{"formula": "triclinic Au4InSi", "sg": "P-1", "case": "neutral gold vacancy (V_Au) (site 4 of 4), 36-atom cell, from the pure elements", "xc": "HSE06", "remark": "doubtful: it includes the strain energy of another functional's geometry", "ΔEf [eV]": 0.44}
{"formula": "Ga2Se3", "sg": "C2/m", "case": "neutral Se vacancy (site 3 of 3), 30-atom cell, Ga-rich", "xc": "rVV10", "ΔEf [eV]": 0.19}
{"formula": "Ca2CdAs2", "sg": "Cmc21", "case": "neutral As vacancy (6-fold site), 30-atom cell, from the pure elements", "xc": "mBEEF", "remark": "doubtful: it includes the strain energy of another functional's geometry", "ΔEf [eV]": 2.55}
{"formula": "hexagonal Ba3As2P", "sg": "P-62m", "case": "neutral phosphorus vacancy (V_P), 36-atom cell, from the pure elements", "xc": "optB88-vdW", "remark": "doubtful: it includes the strain energy of another functional's geometry", "ΔEf [eV]": 2.05}
{"formula": "tetragonal CaZr2Pd9", "sg": "P4/mmm", "case": "neutral zirconium vacancy (V_Zr), 24-atom cell, from the pure elements", "xc": "r2SCAN", "ΔEf [eV]": 5.14}
{"formula": "La12Y3Sc", "sg": "P4/mmm", "case": "neutral La interstitial, 32-atom cell, from the pure elements", "xc": "r2SCAN", "ΔEf [eV]": 1.22}
{"formula": "rhombohedral Sn3PtS8", "sg": "R-3m", "case": "neutral platinum-on-sulfur antisite (Pt_S) (next to 3 Sn), 24-atom cell, from the pure elements", "xc": "LDA", "remark": "doubtful: it includes the strain energy of another functional's geometry", "ΔEf [eV]": 1.91}
{"formula": "Ga4Se3S", "sg": "C2/m", "case": "neutral Se vacancy (site 2 of 3), 32-atom cell, from the pure elements", "xc": "LDA", "remark": "doubtful: it includes the strain energy of another functional's geometry", "ΔEf [eV]": 3.00}
{"formula": "monoclinic La4GeAsS2", "sg": "P2/m", "case": "neutral germanium-on-sulfur antisite (Ge_S) (site 1 of 2), 32-atom cell, from the pure elements", "xc": "LDA", "remark": "doubtful: it includes the strain energy of another functional's geometry", "ΔEf [eV]": 3.19}
{"formula": "rhombohedral Mo4C3", "sg": "R3m", "case": "neutral molybdenum vacancy (V_Mo) (site 2 of 4), 28-atom cell, Mo-rich", "xc": "HSE06", "remark": "doubtful: it includes the strain energy of another functional's geometry", "ΔEf [eV]": 2.01}
{"formula": "orthorhombic La2RhNi8Al", "sg": "Cmmm", "case": "neutral lanthanum vacancy (V_La), 36-atom cell, from the pure elements", "xc": "PBEsol", "ΔEf [eV]": 4.85}
{"formula": "rhombohedral Pd2Te3", "sg": "R-3m", "case": "neutral palladium-on-tellurium antisite (Pd_Te) (3-fold site), 35-atom cell, Pd-rich", "xc": "PBEsol", "ΔEf [eV]": 0.25}
{"formula": "tetragonal BaBi4O6Cl2", "sg": "I4/mmm", "case": "neutral oxygen vacancy (V_O) (next to 4 Bi), 26-atom cell, from the pure elements", "xc": "MACE-MPA-0 (machine-learned potential)", "remark": "doubtful: it includes the strain energy of another functional's geometry", "ΔEf [eV]": 3.89}
{"formula": "orthorhombic CdHgZnS3", "sg": "Pmm2", "case": "neutral cadmium-on-zinc antisite (Cd_Zn) (site 1 of 2), 24-atom cell, from the pure elements", "xc": "PET-OMAD-S (machine-learned potential)", "ΔEf [eV]": 0.44}
{"formula": "trigonal Mg3Y3PdCuAl", "sg": "P3", "case": "neutral palladium-on-yttrium antisite (Pd_Y), 27-atom cell, from the pure elements", "xc": "PBEsol", "ΔEf [eV]": 0.74}
{"formula": "Ca4Sn3GeN8", "sg": "R-3m", "case": "neutral N vacancy (next to 3 Ca and 3 Sn), 32-atom cell, from the pure elements", "xc": "PBEsol", "ΔEf [eV]": 2.48}
{"formula": "LaRuPd2Al4", "sg": "R-3m", "case": "neutral Al interstitial, 32-atom cell, from the pure elements", "xc": "optB88-vdW", "remark": "doubtful: it includes the strain energy of another functional's geometry", "ΔEf [eV]": 0.85}
{"formula": "BaPdTe", "sg": "P63/mmc", "case": "neutral Ba vacancy, 24-atom cell, from the pure elements", "xc": "PET-OMat-S (machine-learned potential)", "ΔEf [eV]": 3.43}
{"formula": "cubic Sr3MgP", "sg": "Pm-3m", "case": "neutral magnesium vacancy (V_Mg), 40-atom cell, from the pure elements", "xc": "PBEsol", "remark": "doubtful", "ΔEf [eV]": 0.32}
{"formula": "cubic NiSn2", "sg": "Fm-3m", "case": "neutral tin self-interstitial (Sn_i), 24-atom cell, Sn-rich", "xc": "PBEsol", "remark": "doubtful", "ΔEf [eV]": 3.76}
{"formula": "hexagonal CeRh3B2", "sg": "P6/mmm", "case": "neutral cerium vacancy (V_Ce), 36-atom cell, from the pure elements", "xc": "PET-OMat-S (machine-learned potential)", "ΔEf [eV]": 2.81}
{"formula": "orthorhombic Ga4Al3P7", "sg": "Imm2", "case": "neutral aluminum vacancy (V_Al) (site 2 of 2), 28-atom cell, from the pure elements", "xc": "r2SCAN+D3(BJ)-ATM", "ΔEf [eV]": 5.35}
{"formula": "monoclinic Y4ScSe7", "sg": "Cm", "case": "neutral yttrium vacancy (V_Y) (site 2 of 4), 36-atom cell, from the pure elements", "xc": "r2SCAN+D3(BJ)-ATM", "remark": "doubtful: it includes the strain energy of another functional's geometry", "ΔEf [eV]": 3.05}
{"formula": "In3Al4AsSb6", "sg": "R3m", "case": "neutral Cu interstitial, 42-atom cell, from the pure elements", "xc": "r2SCAN+D3(BJ)", "remark": "doubtful: it includes the strain energy of another functional's geometry", "ΔEf [eV]": 1.71}